Simulation summary

Within PET-MAD-S 1.6 (machine-learned potential), CdTl4Sb4Te in R3m is found to have a softest optical mode frequency at q = 0 (negative if unstable) of 18.31 1/cm. Within r2SCAN, hcp Au in #194 (+1% uniaxial strain along [11-20]) is found to have a softest optical mode frequency at q = 0 (negative if unstable) of 33.46 1/cm. Within HSE06, ordered Sc<sub>0.8</sub>Ga<sub>0.2</sub>N in #166 is found to have a softest optical mode frequency at q = 0 (negative if unstable) of 100.7 1/cm. Within PBEsol, Ba<sub>2</sub>CuZnO<sub>4</sub> in #123 is found to have a softest optical mode frequency at q = 0 (negative if unstable) of 70.86 1/cm. Within PBEsol, Al<sub>4</sub>CN<sub>2</sub>O in #121 (at 9 GPa) is found to have a softest optical mode frequency at q = 0 (negative if unstable) of 300.0 1/cm, a mean phonon thermal conductivity κ<sub>ph</sub> at a temperature of 300 K of 128.0 W/mK, a κ<sub>L</sub> (⊥ c, 300 K) of 129.5 W/mK, a lattice thermal conductivity κ<sub>L</sub> along c at 300 K of 124.9 W/mK and a κ<sub>l</sub>,avg (300 K, no isotope scattering) of 128.2 W/mK. Within PET-OMAD-S (machine-learned potential), CsIrS2 in R3m, no. 160 is found to have a softest optical mode frequency at q = 0 (negative if unstable) of 66.68 1/cm, a mean phonon thermal conductivity κ<sub>ph</sub> at a temperature of 300 K of 8.812 W/mK, a κ<sub>L</sub> (⊥ c, 300 K) of 12.03 W/mK, a lattice thermal conductivity κ<sub>L</sub> along c at 300 K of 2.369 W/mK and a κ<sub>l</sub>,avg (300 K, no isotope scattering) of 8.932 W/mK. Within HSE06, CaVO<sub>3</sub> in #63 is found to have a softest optical mode frequency at q = 0 (negative if unstable) of 69.26 1/cm. Within EAM (force field), L12 Pd<sub>3</sub>Ag is found to have a softest optical mode frequency at q = 0 (negative if unstable) of 126.7 1/cm. L1₂-ordered Pt<sub>3</sub>Ag (+2.4% biaxial strain in the (001) plane, other dimensions held) was studied in PBEsol, where its softest optical mode frequency at q = 0 (negative if unstable) equals 105.6 1/cm. Within PBEsol, MoFe3Si2 in P4/mmm (-0.8% uniaxial strain along [001]) is found to have a softest optical mode frequency at q = 0 (negative if unstable) of 145.0 1/cm. Within PBEsol, ordered Zn<sub>0.25</sub>Cd<sub>0.75</sub>S<sub>0.75</sub>Se<sub>0.25</sub> in #156 (at 1 GPa) is found to have a softest optical mode frequency at q = 0 (negative if unstable) of 31.20 1/cm. Within PBEsol, Ta<sub>4</sub>CO in #12 (on the lattice of Ta4CN) is found to have a softest optical mode frequency at q = 0 (negative if unstable) of 53.50 1/cm. Within r2SCAN, PdCuNiSn<sub>2</sub> in #156 is found to have a softest optical mode frequency at q = 0 (negative if unstable) of 83.54 1/cm. RuRh2Zn in I-4m2 was studied in SevenNet-0 (machine-learned potential), where its softest optical mode frequency at q = 0 (negative if unstable) equals 65.19 1/cm. Within MACE-MPA-0 (machine-learned potential), YCuTe<sub>2</sub>O<sub>8</sub> in #2 (on the lattice of YCuW2O8) is found to have a softest optical mode frequency at q = 0 (negative if unstable) of -85.26 1/cm. Within rev-vdW-DF2, ordered Mg<sub>0.75</sub>Hg<sub>0.25</sub>Te in #215 is found to have a softest optical mode frequency at q = 0 (negative if unstable) of 29.32 1/cm.